First-principles data

- ScAlCO [P6_3mc, hexagonal]: r²SCAN heat of formation -1.9 eV atom⁻¹